With transition-state theory on optB88-vdW//r²SCAN+rVV10, we obtain for dicarbonyl(methylcyclopentadienyl)(nitrosyl)molybdenum adsorbed on a full inhibitor layer of acetic acid (bound by AcOH + OH* → C2H3O2* + H2O; 3.4 per nm²) on amorphous SiO2 surface bearing 4.1 OH groups per nm² (1.45 nm² surface unit cell, gas-phase pressure of 10 Pa) (remark: not checked against measurements; one patch of a glass that a learned potential made; the slab has a lower form; with estimated vibrations) a common logarithm of the fraction of sites occupied by the intact molecule at equilibrium at 250 °C, disregarding reactions of -5.6.
Calculations on bis(ethylbenzene)molybdenum adsorbed on bare a-HfO2 (1.19 nm² surface unit cell, gas-phase pressure of 10 Pa) with transition-state theory on rev-vdW-DF2//r²SCAN+rVV10 (remark: this method missed its lab check on desorption; crowded by its periodic images; one patch of a glass that a learned potential made) yield a common logarithm of the fraction of sites occupied by the intact molecule at equilibrium at 250 °C, disregarding reactions of -3.3.
With transition-state theory on optB88-vdW//r²SCAN+rVV10, we obtain for tris(methylcyclopentadienyl)yttrium adsorbed on a full inhibitor layer of butanethiol (bound by BuSH → C4H9S* + ½ H2; 5.6 per nm²) on clean TiN(100) (1.78 nm² surface unit cell, gas-phase pressure of 10 Pa) (remark: not checked against measurements; its electronic state is in doubt; the reference layer relaxed to a lower form; with estimated vibrations) a common logarithm of the fraction of sites occupied by the intact molecule at equilibrium at 250 °C, disregarding reactions of -7.9.